The initial uptake of tetrakis(dimethylamido)hafnium with no inhibitor on Ru(0001), with a quarter layer of O in hcp hollows (2×2) versus amorphous HfO2 with 6.7 OH per nm² (precursor at 10 Pa) was studied in transition-state theory on rev-vdW-DF2//r²SCAN+rVV10 (no better than guessing on published processes) (remark: this method missed its lab check on sticking probabilities; first steps on ideal surfaces, not a film's selectivity; one patch of a glass that a learned potential made; this approach missed its lab check on selectivity; uptake on O-covered Ru may be too high), where its log10 of the uptake rate on O-covered Ru over that on HfO2 (150 °C) equals 0.0, its log10 of the uptake rate on O-covered Ru over that on HfO2 (250 °C) equals 0.0 and its log10 of the uptake rate on O-covered Ru over that on HfO2 (350 °C) equals 0.2.